According to PBEsol + Kubo-Greenwood, O randomly substituted for N in Mo₂N [I4₁/amd] (concentration 9% on the nitrogen sublattice, 3.1 per 100 sites overall, frozen ions, orientationally averaged) (remark: not checked against measurements; the extrapolation to zero broadening is over 20% unsure; may be somewhat high, as the method gives the perfect crystal a resistivity too; the perfect host distorts too; even the perfect host changes shape in PBEsol, so it may not keep this structure) has a residual resistivity of 21.6 μΩ cm and a residual resistivity per defect concentration of 6.9 μΩ cm per % of sites.